Computed values

According to LAK, the point defect H$_{\mathrm{i}}^{×}$ in ordered Si$_{0.5}$Sn$_{0.375}$Ge$_{0.125}$ in P-43m, no. 215 (32-atom cell, from the pure elements) (remark: doubtful: it includes the strain energy of another functional's geometry) has a formation energy E$_f$ of 1.6 eV.
At the r²SCAN level, a neutral N vacancy (next to 2 Li, 2 Nb and 2 Sc) in LiSc2NbN4 in Fmm2 (32-atom cell, from the pure elements) shows a formation energy E$_f$ of 2.7 eV.